Computed values

| compound | space group | method | ΔH_f [eV/atom] |
|---|---|---|---|
| AlInC3N6 | R3c | MACE-MPA-0 (machine-learned potential) | -0.28 |
| trigonal NiCuMgF6 | P-31c | PBE+U | -2.61 |
| tetragonal AlAuO2 | P4/mmm | vdW-DF-cx | -1.19 |
| Ta4BC | P4/nbm | PET-OMAD-S (machine-learned potential) | -0.38 |